Formula, Symmetry, System, Theory, Remark, Result
K2NiF4-type Ca2SiO4, I4/mmm, interstitial H, DD-RSH-CAM, -, trap level Et − Ev (+1/−1) 4.64 eV; trap depth Ec − Et (+1/−1) 3.28 eV
YSc3(BO3)4, R32, "(10-11) surface, ending in O over O and B, from the bulk band edges", DFT-r2SCAN, -, E_vac − E_VBM 7.38 eV
Ce(HCO₂)₃ (112̄0), "R3m, no. 160", "O termination above H, C and O", r²SCAN+U, -, on-site magnetic moment μ of the outermost Ce atoms 0.95 μB
BaAl2Te4, P4/nbm, "Er on Ba's site, in the growth that favours it most", r²SCAN+rVV10 with HSE06 band edges, -, formation energy with the Fermi level at midgap 0.65 eV
AlGa₂Sb₃ (100), "I4̄m2, no. 119", "AlGa2Sb3 termination above AlGa2Sb3, from the bulk band edges", DFT-HSE06, -, E_vac − E_VBM 4.93 eV
CaF₂, "Pnma, no. 62", "O incorporated on the F sublattice, 4c site at fractional coordinates (0.48, 0.25, 0.84), growth optimized for forming this defect", r²SCAN with HSE06 band edges, -, formation energy with the Fermi level at midgap 0.72 eV
Al₇Ag₂CaSr₂ (011̄2), "R3̄m, no. 166", AgAl₂ termination above Sr, DFT-r2SCAN, -, mean in-plane tensile surface stress 1.2 N/m
AlYSe₃, "Cmc2₁, no. 36", -, DFT-HSE06, -, theoretical monolayer band gap 2.77 eV
Sr₄CN₄ (001), "Pnma, no. 62", Sr termination above Sr and N, DFT-r2SCAN, -, outward displacement of the outermost Sr atoms relative to the slab centre -0.04 Å
InCuTeS (001), "I2₁2₁2₁, no. 24", "a half-occupied layer of Te termination above In, from the bulk band edges", DFT-HSE06, -, EA 3.87 eV
Al2GeS, I-42d, "(110) surface, ending in Al2GeS over Al2GeS, from the bulk band edges", DFT-HSE06, -, EA 3.74 eV
C1b AuMnSb, -, Rh in dilute solid solution, DFT-r2SCAN, it replaces Au, dissolution enthalpy under solute-saturated conditions 0.21 eV; relaxation volume ΔV_rel -8.3 Å³ per solute atom